With the study of adsorption in HSE06+D4 (starting from r2SCAN's structures), we obtain for the (20-1) surface of Sm2O3 (space group C2/m) an energy of adsorption of OH from the D4-corrected HSE06 hybrid functional of 1.49 eV.

Calculations on Ni26Bi15S16 (space group P1) with r2SCAN+rVV10 yield an incompressibility of 71 GPa.

With r²SCAN, we obtain for a (010)-oriented AgCu2PS4 surface (space group Pmn21) a surface energy γ of 0.21 J/m2.

With r2SCAN+rVV10, we obtain for the (110) surface of Ag3VO4 (space group I-42m) an ionisation energy I at the semilocal level of 6.44 eV and a CBM depth below vacuum (semi-local functional) of 5.66 eV.

With r²SCAN, we obtain for ordered Ga0.25Al0.75As (space group P-43m) a V/N of 22.9 Å3/atom.

With r²SCAN, we obtain for the (10-10) surface of Mn2Fe7Si3 (space group P-3m1) an electron work function of 4.22 eV.

Calculations on TaNbReIn (space group P4/nmm) with r²SCAN yield a V/N of 18.6 Å3/atom.

With r²SCAN, we obtain for a (001)-oriented Hf3Cu2Ag surface (space group P4/nmm) a surface energy γ of 1.16 J/m2.

Calculations on a (101)-oriented LiTa3O8 surface (space group P21/c) with r²SCAN yield a surface energy γ of 1.15 J/m2.

Calculations on Mg3Ge3V2O12 (space group C2/m) with r2SCAN+U yield an incompressibility of 176 GPa.

With PBEsol, we obtain for Y3Ni2RhSb3 (space group Imm2) an incompressibility of 104 GPa.

With r2SCANh, we obtain for Sr4SiTeSe (space group I212121) a V/N of 32.7 Å3/atom.